First-principles data

Calculations on PtGeI6 [R-3] with rev-vdW-DF2 yield a magnetic moment per atom of 0.00 μ_B/atom.
Calculations on Ba4CdS5 [I4/m] with HSE06 yield a calculated minimum vertical gap between the valence and conduction bands of 3.01 eV.